Simulation summary

magnesium cadmium oxide Mg3CdO4 (Imm2)
functional: HSE06+BSE
index of refraction n at a wavelength of 589 nm accounting for electron-hole attraction: 1.924

4H-CSi (P63mc), uniaxial [11-20] strain of +1.6%
functional: HSE06+BSE
index of refraction n at a wavelength of 589 nm accounting for electron-hole attraction: 2.711
expt.: unstrained CSi (4H, P63mc): refractive index = 2.6

BaO9Si4 (C2)
functional: G0W0+BSE
index of refraction n at a wavelength of 589 nm accounting for electron-hole attraction: 1.761

AlB3N4 (P-43m)
functional: HSE06+BSE
index of refraction n at a wavelength of 589 nm accounting for electron-hole attraction: 2.147

GeBiF5 (C2/c)
functional: HSE06+BSE
index of refraction n at a wavelength of 589 nm accounting for electron-hole attraction: 1.986

CCdN2 (C2/m)
functional: HSE06+BSE
index of refraction n at a wavelength of 589 nm accounting for electron-hole attraction: 2.150

Al2Ge2O7 (C2/m)
functional: HSE06+BSE
index of refraction n at a wavelength of 589 nm accounting for electron-hole attraction: 1.829

magnesium sulfide MgS (P63mc)
functional: HSE06+BSE
index of refraction n at a wavelength of 589 nm accounting for electron-hole attraction: 2.211
expt.: MgS (Fm-3m): refractive index = 2.268 (at 589 nm, 298 K)

strontium palladium hydride SrPdH6 (R-3m), with the lattice vectors of SrNiH6
functional: HSE06+BSE
index of refraction n at a wavelength of 589 nm accounting for electron-hole attraction: 2.928

IO3Rb (Pmn21)
functional: HSE06+BSE
index of refraction n at a wavelength of 589 nm accounting for electron-hole attraction: 1.974

gallium aluminum indium nitride Ga2Al5InN8 (Pm)
functional: HSE06+BSE
index of refraction n at a wavelength of 589 nm accounting for electron-hole attraction: 2.358

Cs2Li2SeTe (P4mm)
functional: HSE06+BSE
index of refraction n at a wavelength of 589 nm accounting for electron-hole attraction: 2.426

Be3S5SeZn3 (P3m1)
functional: HSE06+BSE
index of refraction n at a wavelength of 589 nm accounting for electron-hole attraction: 2.513

Na2TlInBr4 (P2/m), -1.5% uniaxial strain along [100]
functional: HSE06+BSE
index of refraction n at a wavelength of 589 nm accounting for electron-hole attraction: 2.312

potassium beryllium bromide KBeBr3 (Cmc21)
functional: G0W0+BSE
index of refraction n at a wavelength of 589 nm accounting for electron-hole attraction: 1.722

barium zirconium lead oxide Ba2ZrPbO6 (Fm-3m), under uniaxial strain of +1% in the [111] direction, other dimensions fixed
functional: HSE06+BSE
index of refraction n at a wavelength of 589 nm accounting for electron-hole attraction: 2.239

GaO3Si (P-31m), under +1.5% shear between [0001] and [11-20]
functional: HSE06+BSE
index of refraction n at a wavelength of 589 nm accounting for electron-hole attraction: 1.938

3C-AlN, ε_biax = -1% in the (001) plane
functional: G0W0+BSE
index of refraction n at a wavelength of 589 nm accounting for electron-hole attraction: 2.256
expt.: unstrained AlN (phase not stated): refractive index = 2.2 (visible light)

gallium aluminum nitride Ga3AlN4 (Amm2)
functional: HSE06+BSE
index of refraction n at a wavelength of 589 nm accounting for electron-hole attraction: 2.389

magnesium indium aluminum oxide MgInAlO4 (R3m)
functional: HSE06+BSE
index of refraction n at a wavelength of 589 nm accounting for electron-hole attraction: 1.896

BrHOSr (P63mc), with the lattice vectors of SrHOCl
functional: HSE06+BSE
index of refraction n at a wavelength of 589 nm accounting for electron-hole attraction: 1.893

calcium cadmium oxide Ca3CdO4 (Cmmm)
functional: HSE06+BSE
index of refraction n at a wavelength of 589 nm accounting for electron-hole attraction: 2.066

scandium aluminum nitride ScAl3N4 (Pm), (100)-plane biaxial strain: +3%, cell clamped out of plane
functional: HSE06+BSE
index of refraction n at a wavelength of 589 nm accounting for electron-hole attraction: 2.436

Al2SSe2 (Cc)
functional: HSE06+BSE
index of refraction n at a wavelength of 589 nm accounting for electron-hole attraction: 2.545

KPN2 (Fd-3m)
functional: HSE06+BSE
index of refraction n at a wavelength of 589 nm accounting for electron-hole attraction: 2.060

sodium magnesium aluminum sulfide NaMg2AlS4 (I-42m), ε_biax = +2.4% in the (100) plane
functional: HSE06+BSE
index of refraction n at a wavelength of 589 nm accounting for electron-hole attraction: 2.247

HKS (P21/m), ε_biax = -1.2% in the (001) plane
functional: HSE06+BSE
index of refraction n at a wavelength of 589 nm accounting for electron-hole attraction: 1.952

Ba3SiO5 (P-43m)
functional: HSE06+BSE
index of refraction n at a wavelength of 589 nm accounting for electron-hole attraction: 1.897

calcium sodium sulfide CaNa2S2 (P-3m1)
functional: HSE06+BSE
index of refraction n at a wavelength of 589 nm accounting for electron-hole attraction: 2.284

Sc2InAl3N6 (P3m1), on the lattice of Sc2GaAl3N6
functional: HSE06+BSE
index of refraction n at a wavelength of 589 nm accounting for electron-hole attraction: 2.673

HfPtSi (F-43m), +1% uniaxial strain along [001]
functional: HSE06+BSE
index of refraction n at a wavelength of 589 nm accounting for electron-hole attraction: 4.538

barium strontium oxide BaSr3O4 (Pm-3m), ε_biax = -2% in the (001) plane
functional: HSE06+BSE
index of refraction n at a wavelength of 589 nm accounting for electron-hole attraction: 2.013